Simulation summary

When Ag1 Mo7 Se16 (Cm) is calculated with r²SCAN+rVV10, the formation energy per atom is -0.5 eV/atom.

As measured, I3 Rh1 (C2/m) has a formation enthalpy of -40 kcal/mol (298 K). We ran r²SCAN+rVV10 on I3 Rh1 (C2/m) and found that its formation energy per atom is -0.4 eV/atom.

When Ir1 La4 (I41/amd) is calculated with DFT-r2SCAN, the formation energy per atom is -0.4 eV/atom.

We ran DFT-r2SCAN on La1 Sn1 Te1 (P4/nmm) and found that its formation energy per atom is -1.2 eV/atom.

We ran DFT-r2SCAN on Al72 Bi1 N23 O72 (P3m1) and found that its formation energy per atom is -2.7 eV/atom.

When Cs1 Ga1 O2 (Fd-3m) is calculated with DFT-r2SCAN, the formation energy per atom is -2.0 eV/atom.

We ran DFT-r2SCAN on Al1 Fe2 Th1 (Pmma) and found that its formation energy per atom is -0.2 eV/atom.

We ran DFT-r2SCAN on As1 Ir16 Si15 (Cm) and found that its formation energy per atom is -0.7 eV/atom.

We ran DFT-r2SCAN on Zr2AlN MAX phase and found that its formation energy per atom is -1.2 eV/atom.

We ran DFT-r2SCAN on Ca1 Ge4 Ni6 (P-6m2) and found that its formation energy per atom is -0.4 eV/atom.

When Cl2 H1 La1 (P63/mmc) is calculated with r²SCAN+rVV10, the formation energy per atom is -2.2 eV/atom.

We ran r²SCAN+rVV10 on Cu1 Pr1 Se3 Sr1 (Pnma) and found that its formation energy per atom is -1.8 eV/atom.